[AFQMC] monoclinic NaLiMgTe2 (space group Cm): cohesive energy = 2.986 eV/atom
[MS-PBEl] ZrNbMn2 (space group Fm-3m), (110) surface, 4.4 Å film: workfunction = 3.80 eV
[PET-OMat-S (machine-learned potential)] tetragonal Hf5C4N (space group I4/m): G_VRH = 179.8 GPa, aggregate Young's modulus Y (VRH) = 432.6 GPa, elastic stiffness coefficient c11 = 498.5 GPa, elastic stiffness coefficient c12 = 118.7 GPa, elastic stiffness coefficient c13 = 108.3 GPa, elastic stiffness coefficient c33 = 514.1 GPa
[B3LYP] Ag3PO4 (space group P-1), As substituting for P, 1 in 4: calculated widest DOS gap near the Fermi level EF = 2.036 eV, calculated occupied-unoccupied gap = 2.036 eV
[PBEsol+DMFT] Sc6FeTe2 (space group P-62m), Mn substituting for Fe, 25% Mn: largest long-lived d-shell local moment in the paramagnetic state = 0.516 Bohr magnetons, maximum short-time (τ = 0) d-shell moment = 2.131 Bohr magnetons
[PBE0-1/3] monoclinic AgHg2GaSe3S (space group Cm): calculated Eg = 1.85 eV
[r2SCAN+rVV10] tetragonal tantalum diboride (space group I4_1/amd), (100) face, 4.8 Å thick film: surface energy per unit area = 3.08 J/m²
[r2SCAN+rVV10] monoclinic TiMo3S2Te6 (space group Pm), vanadium at the Mo position (next to 2 S and 4 Te), 1 out of 6: density of electronic states g(E) within roughly 0.4 eV on either side of the Fermi level = 0.486 states/eV per atom
[r2SCAN+SOC] hexagonal Pt3Pd (space group P6_3/mmc), (0001) face, 9.3 Å thick film: workfunction = 5.59 eV
[r2SCAN+rVV10] tetragonal Ru6IrAg (space group P4/mmm): density of electronic states g(E) within roughly 0.4 eV on either side of the Fermi level = 1.114 states/eV per atom
[HISS] monoclinic RbBS3 (space group P2_1/c), (001) face, 5.6 Å thick film: electron affinity (EA) = 1.89 eV
[DFT-PBEsol] rhombohedral zinc monoselenide (space group R3m), Al_Zn defect (site 1 of 3), 1 out of 12: substitution energy E_sub = 1.07 eV
[DFT-PBEsol] hexagonal Y3Pt2AuZn3 (space group P-62m): density of electronic states g(E) within roughly 0.2 eV on either side of the Fermi level = 0.668 states/eV per atom, G_VRH = 37.03 GPa, aggregate Young's modulus Y (VRH) = 99.82 GPa, elastic stiffness coefficient c11 = 157.4 GPa, elastic stiffness coefficient c12 = 81.23 GPa, elastic stiffness coefficient c13 = 93.52 GPa
[DFT-PBEsol] tetragonal Ir8Pt (space group I4/mmm), (100) face, 8.1 Å thick film: density of electronic states g(E) within roughly 0.2 eV on either side of the Fermi level = 1.220 states/eV per atom
[DFT-r2SCAN] orthorhombic SrFe2OSe2 (space group Pmmn), P_Se defect, 1 out of 8 (remark: not the ground state): substitution energy E_sub = 1.34 eV
[DFT-r2SCAN] hexagonal Ta2CN (space group P-6m2), V_C^{×} defect, periodic cell with 36 atoms: average outward breathing displacement of the defect's nearest neighbours = 0.040 Å, maximum atomic displacement in the host lattice = 0.042 Å